Calculated properties

Calculations on the lanthanum-titanium pair (La$_\text{Zr}$–Ti$_\text{Zr}$) in m-ZrO$_{2}$ (charge 0, spin 1/2, about C1 symmetry, nucleus: Zr with 7 O at 2.01 to 2.35 Å, 2.16 Å from the atom with the most spin) with HSE06 (remark: a lower, rearranged state exists; the isotropic part is numerically unsure by about 3 MHz; the isotropic part lacks core polarization) yield a ⁹¹Zr Fermi contact term A$_{iso}$ of 7.14 MHz.

With HSE06, we obtain for the zirconium-oxygen pair (Zr$_\text{Hf}$–O$_\text{i}$) in ferroelectric orthorhombic HfO$_{2}$ (charge -1, spin 1/2, about C1 symmetry, nucleus: Zr with 8 O at 2.05 to 2.32 Å, part of the defect, 4.3 Å from the atom with the most spin) (remark: this charge is never the stable one; the isotropic part is numerically unsure by about 3 MHz; the electron may be partly the host's own; the isotropic part lacks core polarization) a ⁹¹Zr Fermi contact term A$_{iso}$ of -9.22 MHz.